First-principles data

We ran DFT-PBEsol on the (10-10) surface of wurtzite ZnSe (space group P63mc) (10.3 Å film) and found that its VBM depth below vacuum is 5.7 eV. Experimentally, ZnSe (F-43m) has an ionisation energy of 6.82 eV (vacuum-cleaved surface).
We ran DFT-PBEsol on TaNbN (space group P3m1) and found that its incompressibility is 269 GPa.
We ran DFT (LDA) on a N_Ge center in Si6C5Ge (space group R3) (on 1 of 4 sublattice sites) and found that its calculated width of the largest electronic gap close to EF is 1.481 eV and its calculated highest occupied to lowest unoccupied eigenvalue gap is 0.000 eV.
When the (11-20) surface of YAlO3 (space group R-3c) (5.3 Å film) is calculated with DFT-PBE, the VBM depth below vacuum is 6.2 eV.
We ran PBE+D3(BJ) on Bi2Sb2S3TeSe2 (space group Pm) and found that its E_f is -0.3 eV/atom.
We ran DFT-PBE on a V_Hf (q = 0) center in HfNbC2 (space group Pmmn) (cell size N_atoms = 32) and found that its electronic DOS in a window of about ±0.4 eV centered on the Fermi energy is 0.269 states/eV per atom.
When a (110) film of Na2HgO2 (≈7-Å-thick layer) is calculated with PBE+D3(BJ), the calculated minimum direct band gap is 1.910 eV.
When CsRb7O4 (space group R3m) is calculated with DFT-PBEsol, the calculated density is 3.599 g/cc, the mean nearest-neighbour (NN) spacing is 2.736 Å, the unit cell dimension a is 8.373 Å, the unit-cell edge length c is 18.12 Å, the average nearest-neighbor distance around Cs (CN = 3) is 2.813 Å and the average nearest-neighbor distance around Rb (CN = 3) is 2.736 Å.